Computed values

Formula & Symmetry & System & Theory & Remark & Result \\
\hline
4H-silicon carbide & - & N-on-C substitution adjacent to antisite Si on the C sublattice, 4H polytype, charge 0, spin 1/2, on the hexagonal site of C and the quasi-cubic site of C, about Cs symmetry, nucleus: C with 4 Si at 1.87 to 1.91 Å, 3.53 Å from the atom with the most spin, mean of 2 alike & r2SCAN on HSE06 geometries & this charge is never the stable one & spin density integrated over the atom's Voronoi cell 0.004 electrons \\
o-hafnia & Pca2_1 & Al-on-Hf substitution adjacent to an Al-on-Hf substitution, charge -1, spin 1/2, about C1 symmetry, nucleus: Hf with 7 O at 2.03 to 2.30 Å, 2.2 Å from the atom with the most spin & hybrid DFT (HSE06) & this charge is never the stable one; the electron may be partly the host's own & spin density integrated over the atom's Voronoi cell -0.007 electrons; atomic d spin population ρ_d (PAW sphere) -0.007 electrons \\